* Au12S3Br4 (Fmm2): r2SCAN+rVV10 magnetic moment per atom 0.00 μ_B/atom
* Pb2Bi2Te5 (P-3m1): r2SCAN+rVV10 shear modulus 21 GPa, Young's modulus 53 GPa